DFT results

## FrInO2 (I-42d)
DD-r²SCANH results
calculated minimum direct band gap: 4.288 eV

## CrZrCN (R3m)
PET-OMat-S (machine-learned potential) results
remark: not the ground state
K0: 232 GPa

## In4AlSb3P2 (Cm), (001) plane strained biaxially by +1%
r2SCAN results
strain energy per atom: 1.549 meV/atom
mean in-plane stress σ∥ (positive = tensile): 0.820 GPa

## Sc6NiRu2Ir3 (C2/m)
vdW-DF2 results
cell volume per atom: 17.6 A^3/atom

## lanthanum trialuminide (Pmmn)
PBEsol results
density of states N(E) averaged over approximately EF ± 0.2 eV: 0.366 states/eV per atom

## B4AlSb3As2 (Imm2)
r2SCAN results
density ρ: 5.374 g/cc
mean nearest-neighbour (NN) spacing: 2.203 Å
cell parameter a: 3.661 Å
b-axis length: 19.00 Å
c-axis lattice parameter: 5.201 Å
average nearest-neighbor distance at the 4-coordinate B site: 2.220 Å

## Pt6AuMn (Fm-3m)
PBEsol results
remark: not the ground state
net spin moment: 0.61 Bohr magnetons per atom

## strontium dibromide (Fm-3m), fixed BaBr2 cell
LDA results
calculated band gap: 3.66 eV